Within vdW-DF-cx, ScBrCl2 (P1, #1) (remark: doubtful: it includes the strain energy of another functional's geometry) is found to have an energy of mixing from ScBr3 and ScCl3 in the R-3 structure of 2.779 meV/atom.